Simulation summary

bilayer of PtSSe (S-Pt-Se from the bottom) on GaS in AbbA AbC stacking, sites lettered from the bottom, anions in capitals, strained to a common lattice by r2SCAN+rVV10 (remark: not checked against measurements) -> energy relative to AbbA BcA stacking 81.78 meV per unit cell, interlayer spacing between the facing atomic planes 3.769 Å, electrostatic potential step (vacuum above minus below) 671.3 mV